Computed values

Cd2HgTe3 (space group I-4m2) by r2SCAN+rVV10 => calculated band gap E_g 0.55 eV